Compound  Case  Method  Remark  Segregation energy from the same defect in bulk TiSi2 (negative if bound) [eV]
diffusion of the pair of substitutional Mg and a vacancy on Si sites along the (011) twin boundary in C54 TiSi2  a, b, c in order of increasing length  r²SCAN  not checked against measurements  -0.67
diffusion of the interstitial O along the coincidence interface of C54 TiSi2(001) with two sheets of graphene  matched at 1:4 surface cells, rotated by 0.1°, graphene strained by -2.8% and -3.4%, with a the shortest axis and c the longest  r2SCAN+rVV10  the same calculation in r2SCAN missed its lab check; an idealized interface  -2.79
diffusion of the interstitial F along the coincidence interface of C54 TiSi2(001) with Si-terminated 3C-SiC(111)  interface built from 3 and 7 surface cells respectively, rotated 10.7° relative to each other, SiC strain components 1.6% and 1%, shortest cell edge a and longest c  RPBE  the same calculation in r2SCAN missed its lab check; an idealized interface; some host atoms leave their sites in the lowest form  -2.09